At the DFT (r2SCAN) level, LiAlO2 [P63mc] shows a net magnetization of 0.0 μB per atom.
According to DFT (r2SCAN), gold(I) fluoride [Cmcm, No. 63] has a net magnetization of 0.0 μB per atom.
At the DFT (r2SCAN) level, NiYP [P-6m2, No. 187] shows a net magnetization of 0.0 μB per atom.
At the r2SCAN+rVV10 level, LiGeBO4 [I-4, No. 82] shows a net magnetization of 0.0 μB per atom.
According to r2SCAN+D4, Mo2BTeSe4 [P3m1, No. 156] has a net magnetization of 0.0 μB per atom.
According to DFT (r2SCAN), BeSi2P2 [I41/amd, No. 141] has a net magnetization of 0.0 μB per atom.
At the DFT (r2SCAN) level, CrLiRbO4 [P31c, No. 159] shows a net magnetization of 0.0 μB per atom.
At the r2SCAN+rVV10 level, PdHgS2 [P21/c, No. 14] shows a net magnetization of 0.0 μB per atom.
At the DFT (r2SCAN) level, CsLiHfSe3 [Cmcm] shows a net magnetization of 0.0 μB per atom.
At the hybrid DFT (HSE06) level, cubic perovskite sodium antimonate shows a net magnetization of 0.0 μB per atom.
According to r2SCAN+rVV10, Au2K4O [I4/mmm, No. 139] has a net magnetization of 0.0 μB per atom.
According to DFT (r2SCAN), CuRuLiSi [R-3m, No. 166] has a net magnetization of 0.0 μB per atom.
At the DFT (r2SCAN) level, Al3AuMg2 [P63/mmc, No. 194] shows a net magnetization of 0.0 μB per atom.
According to r2SCAN+rVV10, Cs2CaI4 [I4/mmm] has a net magnetization of 0.0 μB per atom.
According to r2SCAN+D4, Bi2Te3 [C2/m] has a net magnetization of 0.0 μB per atom.
According to r2SCAN+rVV10, potarite (HgPd) has a net magnetization of 0.0 μB per atom.
At the r2SCAN+rVV10 level, FeSi-type AlPd shows a net magnetization of 0.0 μB per atom.
At the r2SCAN+rVV10 level, ZnBaSb2 [P4/nmm, No. 129] shows a net magnetization of 0.0 μB per atom.
According to r2SCANh, W2ScC [I4/mmm, No. 139] has a net magnetization of 0.0 μB per atom.
According to DFT (r2SCAN), MgLi2F4 [Pbam, No. 55] has a net magnetization of 0.0 μB per atom.
According to r2SCAN+rVV10, Sn2Sb2Te3Se2 [P-3m1, No. 164] has a net magnetization of 0.0 μB per atom.
At the DFT (r2SCAN) level, Be3Cu2Zr [P6/mmm, No. 191] shows a net magnetization of 0.0 μB per atom.
At the DFT (r2SCAN) level, CdSiB2O6 [R-3, No. 148] shows a net magnetization of 0.0 μB per atom.
At the DFT (r2SCAN) level, Be2IrB2 [P4/nmm, No. 129] shows a net magnetization of 0.0 μB per atom.